cubic CaSnO3 by r2SCAN+D3(BJ)-ATM (remark: without LO-TO splitting) -> highest phonon wavenumber at q = 0 (without LO–TO splitting) 767 cm-1
PtRuCuAl3 (Pmm2) by DFT-HSE06 -> electronic DOS in a window of about ±0.2 eV centered on the Fermi energy 0.415 states/eV per atom
Sc2ZnO4 (R3m), at 8 GPa by AM05 -> average volume per atom 11.7 Å³ per atom
tetragonal SrCuSi3 (I4mm, #107) by MACE-MPA-0 (machine-learned potential) -> C44 51.38 GPa, Poisson's ratio νH in the Hill approximation 0.300, polycrystalline longitudinal elastic wave velocity vl 5.519 km/s, transverse sound velocity vt of the polycrystalline aggregate 2.948 km/s, θD from the mean sound velocity 372.3 K
MnFe2Si3 (Cmmm) by DFT-r2SCAN -> magnetization M 0.82 μB/atom
Cs4Au2PAs (Amm2) by DFT-PBEsol -> transverse sound velocity vt of the polycrystalline aggregate 0.992 km/s, θD from the mean sound velocity 102.3 K
CoPt3 (Pm-3m), +1.2% shear strain between [110] and [001] by DFT (LDA) -> calculated bandgap energy 0.00 eV
tetragonal NaHS (I4/m, #87), +1.2% biaxial strain in the (001) plane by evGW0@r2SCAN -> calculated minimum direct band gap 5.391 eV